DFT results

Calculations on vanadium replacing Zn (site 3 of 8) in trigonal zinc sulfide (P3m1) (1 out of 24) with DFT-HSE06 yield a computed largest eigenvalue gap in the neighborhood of the Fermi level of 1.786 eV, a computed energy gap between occupied and unoccupied states of 0.000 eV, a net spin magnetisation per cell of 3 μB and a largest local magnetic moment (spin contribution) of 2.529 μB. Experiment gives undoped ZnS (zinc blende, F-43m) a band gap of 3.68 eV (direct, bulk).